When Sc4CBiSb (Cmcm) is calculated with r2SCAN, the magnetisation μ_0M is 0.091 T and the spin polarisation at the Fermi level is 29 %. We ran r2SCAN on TiV3Ru4 (Pmmm) and found that its magnetisation μ_0M is 0.24 T and its spin polarisation at the Fermi level is 70 %. When V2Co9Ga (P4/mmm) is calculated with r2SCAN, the magnetisation μ_0M is 0.71 T and the spin polarisation at the Fermi level is -80 %. We ran r2SCAN on CoNi2P (Pnma, orthorhombic) and found that its magnetisation μ_0M is 0.46 T and its spin polarisation at the Fermi level is 1 %. When BaV10S16 (P-1, triclinic) is calculated with r2SCAN, the magnetisation μ_0M is 0.18 T and the spin polarisation at the Fermi level is 1 %. When Sc5Ti5Sn6 (Amm2, orthorhombic) is calculated with r2SCAN, the magnetisation μ_0M is 0.18 T and the spin polarisation at the Fermi level is -17 %. We ran r2SCAN+U on Yb2NpO6 (P42/mnm, tetragonal) and found that its magnetisation μ_0M is 0.092 T. We ran r2SCAN on ZrCo4Au (F-43m, cubic) and found that its magnetisation μ_0M is 0.89 T and its spin polarisation at the Fermi level is -47 %. We ran r2SCAN on CrCoRh2 (I4/mmm) and found that its magnetisation μ_0M is 0.049 T and its spin polarisation at the Fermi level is -37 %. We ran r2SCAN on MnPt9Zn2 (P4/mmm, tetragonal) and found that its magnetisation μ_0M is 0.27 T and its spin polarisation at the Fermi level is 6 %. When CrPd3Pt4 (I4/mmm, tetragonal) is calculated with r2SCAN, the magnetisation μ_0M is 0.38 T and the spin polarisation at the Fermi level is 24 %. We ran r2SCAN on CoNi2AuN (P4/mmm) and found that its magnetisation μ_0M is 0.49 T and its spin polarisation at the Fermi level is -48 %.